First-principles data

With PET-OMat-S (machine-learned potential), we obtain for CoPtGeSi (P4mm) a VRH shear modulus G of 57.76 GPa, an isotropic Young's modulus in the Voigt–Reuss–Hill (VRH) scheme of 155.9 GPa, a stiffness matrix element C11 of 201.2 GPa, a stiffness matrix element C12 of 168.0 GPa, a stiffness matrix element C13 of 131.8 GPa and a stiffness matrix element C33 of 294.8 GPa.
Calculations on a sheet of MoSe2 (two layers, parallel, Se over Se) with rev-vdW-DF2 yield a unit cell dimension a of 3.299 Å, an average nearest-neighbor distance ⟨dNN⟩ of 2.538 Å, a distance between the outermost atomic planes of 10.50 Å and an interlayer separation d (center to center) of 7.145 Å.
Calculations on HgGeN₂ (P3m1) with PBE (remark: doubtful: it includes the strain energy of another functional's geometry) yield an E_f of 0.67 eV per atom.
With LDA, we obtain for a sheet of MoTe2 (two layers, turned 180°, Te over Mo) a theoretical E_gap of 0.88 eV.
Calculations on NbCr2RuN2 (P4mm) with PBEsol yield an electronic DOS in a window of about ±0.4 eV centered on the Fermi energy of 0.739 states/eV per atom, a spin polarisation near the Fermi level of -4.03 % and a largest single-site spin moment (m_max) of 0.438 μB.
With PBE, we obtain for a nanosheet of SnBiSbS₄ (parallel-stacked bilayer, S on top of S) (remark: doubtful) an ionization energy of 5.78 eV.
With SevenNet-l3i5 (machine-learned potential), we obtain for Pd2CoNiSi4 (P4mm) (1 + 1 superlattice) a volume per atom of 12.9 Å3/atom.
Calculations on MgTlH₃ (Pm3̄m) with PBE yield a unit cell dimension a of 4.039 Å, a density of 5.840 g cm⁻³, an average nearest-neighbor distance ⟨dNN⟩ of 2.187 Å and an avg. distance from Tl to its 12 NNs of 2.856 Å.
With PET-MAD-S 1.6 (machine-learned potential), we obtain for LaTeF (P6₃mc) an E_f of -2.92 eV per atom.
Calculations on KInOSe (Pmm2) with PBE+D3 yield an electronic DOS in a window of about ±0.4 eV centered on the Fermi energy of 0.139 states/eV per atom.
Calculations on Ta₂Nb₄C₃N₃ (Pm) (superlattice period 1 + 1) with WC yield an electronic DOS in a window of about ±0.4 eV centered on the Fermi energy of 0.531 states/eV per atom.
With LDA, we obtain for a sheet of TiSSe (remark: doubtful) an E_vac − EF of 5.70 eV.